Simulation summary

(31-42) twin in hcp Zr by RPBE (remark: the same calculation in r2SCAN missed its lab check; may depend on the cell's size; the boundary is a wide layer) => grain boundary energy 0.617 J m-2
(02-21) twin boundary in corundum Al2O3 by HSE (remark: not checked against measurements) => grain boundary energy 1.702 J m-2
the Σ51 (117)[1-10] symmetric tilt grain boundary in bcc Mo by r²SCAN (remark: this method missed its lab check) => grain boundary energy 2.12 J m-2, excess volume divided by interface area, δV 0.29 angstrom
Ru (hcp) bicrystal with a (10-11) symmetric tilt boundary, rotation axis [1-210] by RPBE (remark: the same calculation in r2SCAN missed its lab check) => grain boundary energy 0.534 J m-2
asymmetric 35.4° grain boundary (1 -4 1)/(-11 -4 5) (Σ27) in CsCl-type ScAl by r²SCAN (remark: not checked against measurements; a lower structure may exist; may depend on the cell's size) => grain boundary energy 0.71 J m-2
Σ33 (554)[1-10] symmetric tilt grain boundary in fcc Al by r²SCAN (remark: this method missed its lab check) => grain boundary energy 0.452 J m-2, excess volume divided by interface area, δV 0.34 angstrom
Σ43 (761)[-111] symmetric tilt grain boundary in diamond-cubic Si by HSE (remark: not checked against measurements; may depend on the cell's size) => grain boundary energy 0.585 J m-2
Σ9 (552)/(-1-12)[1-10] asymmetric tilt grain boundary in CsCl-type RhAl by RPBE (remark: not checked against measurements) => grain boundary energy 1.423 J m-2
m-HfO2 (001) twin boundary by r²SCAN (remark: not checked against measurements; may depend on the cell's size) => grain boundary energy 0.522 J m-2, V_exc/A 0.12 angstrom
the asymmetric 85° grain boundary (3 2 -5)/(-2 1 -13) in D023 Al3Zr by r²SCAN (remark: not checked against measurements) => grain boundary energy 1.22 J m-2
Σ7 (21-30) twin boundary in WC-type WC by r²SCAN (remark: not checked against measurements) => grain boundary energy 3.196 J m-2, excess volume divided by interface area, δV 0.12 angstrom
the Σ5 (001) twist grain boundary in rock-salt MgO by r²SCAN (remark: not checked against measurements) => grain boundary energy 1.830 J m-2, V_exc/A 0.56 angstrom
Σ19 (116)[1-10] symmetric tilt grain boundary in fcc Rh by r²SCAN (remark: this method missed its lab check; may depend on the cell's size; may include another fault beside the boundary) => grain boundary energy 1.415 J m-2, excess volume divided by interface area, δV 0.29 angstrom
m-ZrO2 (-111) twin boundary by r²SCAN (remark: not checked against measurements; may depend on the cell's size) => grain boundary energy 0.850 J m-2, V_exc/A -0.06 angstrom
the Σ3 (771)/(113)[1-10] asymmetric tilt grain boundary in fcc Cu by r²SCAN (remark: this method missed its lab check) => grain boundary energy 0.42 J m-2, excess volume divided by interface area, δV 0.12 angstrom
the Σ5 (001) twist grain boundary in rock-salt ZrN by r²SCAN (remark: not checked against measurements) => grain boundary energy 2.12 J m-2, excess volume divided by interface area, δV 0.57 angstrom